DFT results

| Formula | Case | Theory | Remark | Result |
|---|---|---|---|---|
| clean Si(111)-2×2 with adatoms | band of the rock of SiH3 bonded to Si (2 modes per cell) at the reacting site after the step Si2H6(g) → Si2H5* + H* (at an adatom and the nearest rest atom (bare Si and bare Si)), supercell cross-section 1.5 nm² | rev-vdW-DF2 | not checked against measurements; the product may have lower forms | surface-normal component of the infrared intensity per cell 12 km/mol |
| SiO$_{2}$(101) (α-cristobalite, 4.9 NH$_{2}$/nm²) | band of the antisymmetric Si-C stretch of CH3 bonded to Si (mixed with the rock of CH3 bonded to Si; motion of the slab's own bonds; the lower in wavenumber of 2 such; one mode per cell) at the reacting site after the step N-H* + SiMe3(NMe2) → N-SiMe3* + HNMe2, supercell cross-section 1.6 nm² | DFT (PBEsol) | not checked against measurements; one of several forms of this termination; the product may have lower forms; less sure, as it couples to atoms that were held; rough, from few k-points | absolute IR intensity A per cell (E ∥ surface, both directions summed) 73 km/mol |
| hydroxylated monoclinic HfO2(-111), with 2.3 terminal OH and 2.3 bridging OH per nm² | band of the antisymmetric Hf-O stretch of O bonded to three Hf (mixed with the antisymmetric Hf-O stretch of O bonded to two Hf; skeletal bend at Hf bonded to seven O; one mode per cell) at the reacting site before the step (O)2HfCl2* + H2O → (O)2HfCl(OH)* + HCl (earlier: HfCl4 binds at O-H and loses Cl as HCl, then the grafted group loses Cl as HCl to another O-H), 1.3 nm² cell | rev-vdW-DF2 | not checked against measurements; less sure, as it couples to atoms that were held | surface-normal component of the infrared intensity per cell 19 km/mol |
| β-Si3N4(0001) with 6.0 NH2 and 6.0 NH per nm² | band of the antisymmetric N-H stretch of hydrogen-bonded NH2 bonded to Si (one mode per cell) at the reacting site after the step N-H* + Hf(MeCp)2Me(OMe) → N-Hf(MeCp)2(OMe)* + CH4, 1.5 nm² cell | DFT (PBEsol) | not checked against measurements; the product may have lower forms; rough, from few k-points | absolute IR intensity A per cell (E ∥ surface, both directions summed) 18 km/mol |
| hydroxylated alpha-Al$_{2}$O$_{3}$ (0001) carrying 15.3 × 10¹⁴ bridging OH/cm² | band of the bend of OH bonded to two Al and Hf (mixed with the bend of OH bonded to two Al; the highest in wavenumber of 3 such; one mode per cell) at the reacting site after the step O-H* + O-HfCl3* → (O)2HfCl2* + HCl (earlier: HfCl4 binds at O-H and loses Cl as HCl), supercell cross-section 1.4 nm² | r2SCAN+rVV10 | not checked against measurements; the product may have lower forms | surface-normal component of the infrared intensity per cell 170 km/mol |
| OH/H-terminated Ge(100)-(2×1) (one of each per dimer, all OH on the same side of the dimer row) | band of the antisymmetric deformation of CH3 bonded to N (mixed with the antisymmetric deformation of CH3 bonded to C; scissor of CH2 bonded to C and N; 6 modes per cell) at the reacting site after the step O-H* + Hf(NEtMe)4 → O-Hf(NEtMe)3* + HNEtMe, supercell cross-section 1.3 nm² | DFT (PBEsol) | not checked against measurements; the product may have lower forms; rough, from few k-points | absolute IR intensity A per cell (E ∥ surface, both directions summed) 24 km/mol |